DFT results

Task: estimate the HISS result for a neutral La vacancy in MgLa2Ni4Sb3 in P-4m2 (30-atom cell).
Answer: electronic density of states near the Fermi level (within about 0.4 eV) 0.357 states/eV per atom

Q: What does PBEsol give for tetragonal K$_2$AuBr$_4$ in No. 123?
A: The electronic density of states near the Fermi level (within about 0.4 eV) is 0.292 states/eV per atom.

Q: What does r²SCAN give for arsenic at the germanium position (As$_\text{Ge}$) in tetragonal FeAlGe in No. 107 (1-in-9 replacement)?
A: The electronic density of states near the Fermi level (within about 0.4 eV) is 0.192 states/eV per atom, the near-E$_F$ spin polarization is 85.69 %, the net spin magnetic moment per cell is 10 Bohr magnetons and the largest local spin magnetic moment μ$_{spin}$ is 1.457 Bohr magnetons.

Task: estimate the r²SCAN result for lanthanum at the yttrium position (La$_\text{Y}$) in hexagonal Y$_2$Pt$_3$Cu in No. 194 (1-in-12 replacement).
Answer: electronic density of states near the Fermi level (within about 0.4 eV) 0.408 states/eV per atom

Task: estimate the r²SCAN result for boron at the carbon position (B$_\text{C}$) in tetragonal Ti$_2$C in No. 141 (1-in-8 replacement).
Answer: electronic density of states near the Fermi level (within about 0.4 eV) 0.534 states/eV per atom

Q: What does PBEsol give for orthorhombic Au$_6$Cu$_5$ in No. 71?
A: The electronic density of states near the Fermi level (within about 0.4 eV) is 0.282 states/eV per atom.

Q: What does BEEF-vdW give for triclinic ordered Hf$_{1.25}$Zr$_{0.25}$Ti$_{0.5}$N in No. 1?
A: The electronic density of states near the Fermi level (within about 0.4 eV) is 0.473 states/eV per atom.

Task: estimate the r²SCAN result for trigonal Pd$_2$CuAl$_3$ in No. 164.
Answer: electronic density of states near the Fermi level (within about 0.4 eV) 0.224 states/eV per atom

Q: What does GAM give for vanadium at the titanium position in tetragonal TiW$_7$ in No. 123 (1-in-4 replacement)?
A: The electronic density of states near the Fermi level (within about 0.4 eV) is 0.405 states/eV per atom.

Task: estimate the SG4 result for triclinic BaAg$_{10}$Zn$_2$ in No. 2.
Answer: electronic density of states near the Fermi level (within about 0.4 eV) 0.336 states/eV per atom

Task: estimate the GFN1-xTB (tight binding) result for a neutral tungsten-on-niobium antisite (W$_\text{Nb}$) (site 2 of 2) in rhombohedral NbWS$_4$ in No. 160 (periodic cell with 36 atoms).
Answer: electronic density of states near the Fermi level (within about 0.4 eV) 0.481 states/eV per atom

Task: estimate the v2-sregTM result for antimony at the titanium position (Sb$_\text{Ti}$) in 1T-TiTe$_2$ in No. 164 (1-in-9 replacement).
Answer: electronic density of states near the Fermi level (within about 0.4 eV) 0.467 states/eV per atom

Q: What does r²SCAN give for oxygen at the nitrogen position (O$_\text{N}$) (next to 6 Ti) in tetragonal HfTi$_2$N$_3$ in No. 129 (1-in-24 replacement)?
A: The electronic density of states near the Fermi level (within about 0.4 eV) is 0.384 states/eV per atom.

Q: What does PBEsol give for a neutral Pt vacancy in PtAlO4 in I41md (24-atom cell)?
A: The electronic density of states near the Fermi level (within about 0.4 eV) is 0.651 states/eV per atom.

Q: What does PBEsol give for tetragonal ordered W$_{0.5}$Mo$_{0.5}$Ge$_{0.25}$Si$_{1.75}$ in No. 99?
A: The electronic density of states near the Fermi level (within about 0.4 eV) is 0.146 states/eV per atom.

Task: estimate the MS1 result for Ag substituting for Mg in MgScCu4 in F-43m (25% Ag).
Answer: electronic density of states near the Fermi level (within about 0.4 eV) 0.498 states/eV per atom